MnP-type FeAs (Pnma), +3% biaxial strain in the (001) plane
functional: PBE
magnetic moment per atom: 0.00 μB/atom